{"compound": "SrAg2F8 (strontium silver fluoride)", "space_group": "No. 82", "method": "r2SCAN", "average Ag Bader charge [e]": 1.53, "average Sr Bader charge [e]": 1.77, "average F Bader charge [e]": -0.61}
{"compound": "CaLaCuZn intermetallic", "space_group": "No. 216", "method": "r2SCAN", "average Ca Bader charge [e]": 1.30, "average La Bader charge [e]": 1.16, "average Cu Bader charge [e]": -1.28, "average Zn Bader charge [e]": -1.19}
{"compound": "Fr2CuTaS4 (francium copper tantalum sulfide)", "space_group": "No. 70", "method": "r²SCAN+rVV10", "average Fr Bader charge [e]": 0.84, "average Cu Bader charge [e]": 0.46, "average Ta Bader charge [e]": 2.00, "average S Bader charge [e]": -1.04}
{"compound": "YTa3O9 (yttrium tantalum oxide)", "space_group": "No. 1", "method": "r2SCAN", "average Y Bader charge [e]": 2.27, "average Ta Bader charge [e]": 3.07, "average O Bader charge [e]": -1.27}
{"compound": "MgTi2Ta intermetallic", "space_group": "No. 123", "method": "r2SCAN", "average Ti Bader charge [e]": 0.42, "average Ta Bader charge [e]": -1.68}
{"compound": "Y2Fe5Si4 (yttrium iron silicide)", "space_group": "No. 69", "method": "r2SCAN", "average Y Bader charge [e]": 1.71, "average Fe Bader charge [e]": -0.31, "average Si Bader charge [e]": -0.47}
{"compound": "V4OF11", "space_group": "No. 1", "method": "r²SCAN+U", "average V Bader charge [e]": 2.20, "average O Bader charge [e]": -0.89, "average F Bader charge [e]": -0.72}
{"compound": "Sc3MgIn2 intermetallic", "space_group": "No. 12", "method": "r2SCAN", "average Sc Bader charge [e]": 1.23, "average Mg Bader charge [e]": 0.84, "average In Bader charge [e]": -2.27}